{"compound": "Ti2WRu", "space_group": "P4/mmm", "system": "(110) surface, 6.5 Å film", "method": "r2SCAN+SOC", "computed band gap [eV]": 0.00}
{"compound": "(110) K2SnBr4 surface", "space_group": "#12", "system": "8.1 Å film", "method": "mBEEF", "computed band gap [eV]": 3.44}